First-principles data

formula  symmetry  system  method  remark  result
PtSn2VS8  No. 10  uniaxial [100] strain of -1.2%  r2SCAN+rVV10  -  net moment 0.08 μB per atom
C32H34N2O2S2  No. 2  at 4.5 GPa  r2SCAN+D3(BJ)  doubtful  mean electron mass 1.60 electron masses
Pt3S2Te2Se2  -  sheet, -1% biaxial strain in its plane  optB86b-vdW  -  electron affinity 4.53 eV
HgIrSe4  No. 10  -  SevenNet-0 (machine-learned potential)  without LO-TO splitting  top optical phonon 195 cm⁻¹
Cu2MnTeO6  No. 146  -  MACE-MPA-0 (machine-learned potential)  -  lowest optical phonon at the zone centre (negative if imaginary) 112.8 cm⁻¹
Ga4ZnMnO8  No. 216  (111)-plane biaxial strain: -1%  DFT-r2SCAN  -  lattice constant a 8.370 Å; density 5.974 g/cm³; mean distance to the nearest neighbour 1.983 Å; shortest distance from Zn to its first shell of neighbours 1.977 Å; longest distance from Zn to its first shell of neighbours 1.991 Å; strain normal to the (111) plane 0.760 %
As2S2Te  No. 139  -  DFT-PBEsol  -  volume 20.9 Å³ per atom
NbIrNiAl  P42/mmc  -  DFT-PBEsol  -  density of states within about 0.2 eV of the Fermi level 0.662 states/eV per atom